First-principles data

When azurite (Cu3(CO3)2(OH)2) is calculated with DFT-r2SCAN, the formation energy relative to the convex hull is 0.0 meV/atom, the atomization energy per atom is 4.72 eV/atom and the ρ is 3.76 g/cm3. Experiment gives it a density of 3.77 g/cm³ (azurite, 298 K).